DFT results

| Formula | Symmetry | Theory | Remark | Energy of mixing from HgS and CdS in the P42/mnm structure [meV/atom] |
|---|---|---|---|---|
| ordered Cd0.25Hg0.75S | Amm2, orthorhombic | CAM-B3LYP | doubtful: it includes the strain energy of another functional's geometry | 1.542 |